Task: estimate the harmonic transition-state theory on optB88-vdW//rev-vdW-DF2 result for the reaction Mo(CH3C(CH2)(CH3)N)((CH3)3CN)(N(CH3)2)2* → Mo((CH3)3CN)(N(CH3)2)2* + CH3C(CH2)(CH3)N* on Mo(111) (remark: the same calculation in rev-vdW-DF2 missed its lab check on barriers; further bonds break past the saddle).
Answer: log₁₀ of the forward rate constant k_f (s⁻¹) at 200 °C 10.9, log₁₀ of the forward rate constant k_f (s⁻¹) at 300 °C 11.3, log₁₀ of the forward rate constant k_f (s⁻¹) at 400 °C 11.6 and log10(k_rev/s⁻¹) at 300 °C, per site at unit coverages -4.2

Task: estimate the r²SCAN result for an O atom (bonded to 4 In; 3.62 Å from the defect) at an O vacancy holding two H (charge +2; as one H on metal and a hydroxyl; the missing O was bonded to 4 In; nearest metals In at 1.9 Å, In at 2.2 Å, In at 2.3 Å, In at 2.5 Å and In at 3.7 Å) in amorphous In2O3 (remark: such values missed their lab check; a learned potential made the glass).
Answer: nuclear quadrupole coupling constant C_Q of ¹⁷O 3.32 MHz and asymmetry parameter of the nuclear quadrupole interaction 0.79

Task: estimate the RPBE result for an As dangling bond (backed by two Ga and one As) near the interface of Al2O3 on As-terminated GaAs(001) (1.6 Å into the GaAs from interface 2, the lower As-terminated (001) face of GaAs against Al2O3, total charge 0, reaction: As-H → bare As + H in a nearby bond) (remark: one path at one site in one model; the bonds that change differ from those named; not checked against measurements).
Answer: ΔE = E_final − E_initial -0.40 eV

Task: estimate the HSE result for tricopper phosphide (P6_3cm, #185) (crystal structure from r2SCAN).
Answer: Fermi velocity averaged over the Fermi surface 6.93 ×10⁵ m/s

Q: What does GGA-PBEsol give for polar orthorhombic (Pca21) ZrO2 with S on 6.25% of the anion sites (no applied stress or strain, modeled with a Zr32O60S4 cell) (remark: not checked against measurements)?
A: The a lattice parameter is 5.307 angstrom, the unit-cell dimension along the b axis is 5.132 angstrom and the lattice parameter c is 5.086 angstrom.

Q: What does r²SCAN give for an O atom (bonded to 2 In, 1 Ga and 1 Zn; 2.69 Å from the defect) at interstitial H (charge +1; as a hydroxyl; nearest metals Ga at 2.4 Å, In at 2.6 Å, In at 2.9 Å, In at 2.9 Å and In at 3.1 Å) in amorphous mixed oxide of indium, gallium and zinc in the atomic proportions 3:2:1 (remark: such values missed their lab check; a learned potential made the glass; includes a lasting rearrangement of the glass; the sign means little, as η is near 1)?
A: The nuclear quadrupole coupling constant C_Q of ¹⁷O is -2.54 MHz and the asymmetry parameter of the nuclear quadrupole interaction is 0.92.

Q: What does harmonic transition-state theory on r2SCAN+rVV10//rev-vdW-DF2 give for the surface reaction CH3_ads → CH2_ads + H_ads on single-crystal Ir(211) (remark: the same calculation in rev-vdW-DF2 missed its lab check on barriers)?
A: The log₁₀ of the forward rate constant k_f (s⁻¹) at 200 °C is 12.2, the log₁₀ of the forward rate constant k_f (s⁻¹) at 300 °C is 12.4, the log₁₀ of the forward rate constant k_f (s⁻¹) at 400 °C is 12.5 and the log10(k_rev/s⁻¹) at 300 °C, per site at unit coverages is 7.6.

Q: What does RPBE give for Ti at the [1-100](11-21) STGB in hcp Ru (tilt axis [1-100], boundary plane (11-21)) (solute coverage of one atom per 0.84 nm²) (remark: the same calculation in r2SCAN missed its lab check)?
A: The E_seg,min (from a bulk Ru substitutional site, negative if bound) is -0.39 eV.

Task: estimate the r2SCAN-D4//rev-vdW-DF2 result for solid Ti(C12H26N2O2)(OiPr)2 (C12H26N2O2 has SMILES CN(CCN(C)CC(C)(C)[O-])CC(C)(C)[O-]) (2 formula units per primitive cell of the P-1 molecular crystal) (remark: the same calculation in rev-vdW-DF2 missed its lab check on differences between like compounds).
Answer: sublimation energy at 0 K without ZPE 108.9 kJ/mol, sublimation enthalpy at 298 K, estimated as the static lattice energy magnitude minus 2RT 103.9 kJ/mol and ΔE_disp (D4 part of the static sublimation energy) 75.1 kJ/mol

Task: estimate the r2SCAN+rVV10 result for HfCp(NMe2)3 adsorbed on amorphous SiO2 with 4.1 Si-CH3 per nm² (coverage 0.69 per nm², intact) (remark: not checked against measurements; one small patch, and a learned potential made the glass).
Answer: binding energy to the surface (negative if bound) -0.76 eV

Q: What does PBEsol ΔSCF on r2SCAN+rVV10 geometries give for a Cl atom (bonded to Si of the surface) of reacted SiMe3Cl (split into C3H8Si (on N and Si), H (on N) and Cl (on Si)) on pristine β-Si3N4(0001) (adsorption density 0.67 nm⁻²) (remark: not checked against measurements; the surface is metastable, as it has a lower form; other products may be lower)?
A: The Cl 2p3/2 binding energy minus that of Cl bonded to Si in gaseous SiMe3Cl is -0.50 eV.

Task: estimate the HSE06 (partly with r2SCAN force constants) + T-matrix and Boltzmann transport result for O on P's site in zinc-blende InP (F-43m) (neutral, 1 unpaired electron) (remark: the same calculation in r2SCAN missed its lab check; leaves out scattering by the defect's spin or reorientation).
Answer: concentration of defects at which the phonon thermal conductivity at room temperature falls by 10% 1.7e+19 per cm³ and concentration of defects at which the phonon thermal conductivity at room temperature falls by 50% 2.6e+20 per cm³

Q: What does RPBE//rev-vdW-DF2 give for the reaction Al(CH3CH(CH2)CH3)3Cl* + CoCl* → Al(CH3CH(CH2)CH3)2Cl* + Co(CH3CH(CH2)CH3)Cl* on Al/Co-terminated CoAl(110) (remark: this method puts whole depositions too far uphill; the program warned about an electronic state)?
A: The reaction energy with each species adsorbed separately is -0.25 eV.

Q: What does r2SCAN on r2SCAN+rVV10 geometries give for an Al atom (bonded to 3 N, and to Ni of the surface) of intact adsorbed Al(NMe2)3 on clean NiAl(110) slab (adsorption density 1.08 nm⁻²)?
A: The initial-state Bader charge of Al (no core hole) is 2.28 e, the final-state partial charge on Al from Bader analysis, including the charge of the core hole is 1.86 e and the number of electrons gained by the adsorbate on core-hole formation from Bader analysis, which overestimates the charge transfer is 1.19.

Task: estimate the B2GP-PLYP-D3(BJ)//ωB97X-D3(BJ) result for the gas-phase dissociation SnMe3Ph → SnMe3 + Ph (remark: not checked against measurements).
Answer: BDE(0 K) 3.50 eV

Q: What does GGA-PBEsol give for anatase TiO2 with 1 Bi for Ti and 1 Ta for Ti in 8 formula units (lowest arrangement found, stress-free, space group P1, the ideal anatase cell's axes a ≤ b) (remark: the same calculation in r2SCAN+rVV10 missed its lab check; the cell is polar, so this may be a frozen ferroelectric's response)?
A: The soft TO mode frequency for E ∥ a is 126 cm⁻¹, the soft-mode frequency (E ∥ b) is 237 cm⁻¹, the soft TO mode frequency for E ∥ c is 223 cm⁻¹, the fraction of the a-axis ionic permittivity due to the soft mode is 0.14, the soft-mode fraction of the ionic dielectric tensor component ε_ion,bb is 0.10 and the soft-mode fraction of the ionic dielectric tensor component ε_ion,cc is 0.11.